Within DD-RSH-CAM, KAlSi3O8 [Cm] is found to have a calculated smallest vertical gap relative to the band gap E_g, both from DD-RSH-CAM of 0.03 eV. SbCl3 [Pnma] was studied in DD-RSH-CAM with spin-orbit coupling, where its calculated smallest vertical gap relative to the band gap E_g, both from DD-RSH-CAM equals 0.03 eV. Within DD-RSH-CAM, LiPO3 [C2/c] is found to have a calculated smallest vertical gap relative to the band gap E_g, both from DD-RSH-CAM of 0.07 eV. Within DD-RSH-CAM with spin-orbit coupling, CuSe2Br [P21/c] is found to have a calculated smallest vertical gap relative to the band gap E_g, both from DD-RSH-CAM of 0.04 eV.